Simulation summary

Crystal, Space group, Theory, V/N [Å^3/atom]
GaIn4N5, Imm2, PET-OMat-S (machine-learned potential), 15